We ran r2SCAN meta-GGA on a neutral Mg monovacancy (V_Mg) in corundum-type Mg4Nb2O9 (under Mg-rich growth conditions, lattice site 4d (1/3, 2/3, 0.31)) and found that its unrelaxed formation energy E_f is 10.07 eV and its change in total magnetic moment is 2 μB.